Task: estimate the r²SCAN result for BaYAgSe3 (Cmcm).
Answer: compression modulus 48 GPa

Task: estimate the r²SCAN result for HgGaO2 (P-1).
Answer: compression modulus 85 GPa